Calculated properties

Within HSE06 + Boltzmann transport with a constant mean free path, YAlSi (Cmcm) (r2SCAN structure, axes a < c < b) (remark: the same calculation in r2SCAN missed its lab check; the mean Hall coefficient's sign depends on the scattering that is assumed; so anisotropic that a polycrystal's value can lie far from the mean) is found to have a low-field ordinary Hall constant at 295 K for a field applied along the a direction (positive if hole-like) of -0.764 ×10⁻¹⁰ m³/C, an initial slope dρ_H/dB of the ordinary Hall resistivity for B ∥ b at 295 K (negative if electron-like) of -0.250 ×10⁻¹⁰ m³/C, an ordinary Hall coefficient R0 in the low-field limit (T = 295 K, H ∥ c, negative for electrons) of 5.84 ×10⁻¹⁰ m³/C and a direction-averaged ordinary low-field Hall coefficient RH at 295 K (negative for electrons) of 1.61 ×10⁻¹⁰ m³/C.
Cu₂SnTe₃ (Imm2) (r²SCAN geometry, a < c < b setting) was studied in PBEsol + Boltzmann transport with a constant mean free path (remark: the same calculation in r2SCAN missed its lab check; without dispersion, so weakly bound layers or chains may lie too far apart; it has a gap, or nearly one, in some functional, so may be no metal; a component's sign depends on the scattering that is assumed; so anisotropic that a polycrystal's value can lie far from the mean), where its low-field ordinary Hall constant at 295 K for a field applied along the a direction (positive if hole-like) equals -21.5 ×10⁻¹⁰ m³/C, its initial slope dρ_H/dB of the ordinary Hall resistivity for B ∥ b at 295 K (negative if electron-like) equals 43.2 ×10⁻¹⁰ m³/C, its ordinary Hall coefficient R0 in the low-field limit (T = 295 K, H ∥ c, negative for electrons) equals -57.8 ×10⁻¹⁰ m³/C and its direction-averaged ordinary low-field Hall coefficient RH at 295 K (negative for electrons) equals -12.0 ×10⁻¹⁰ m³/C.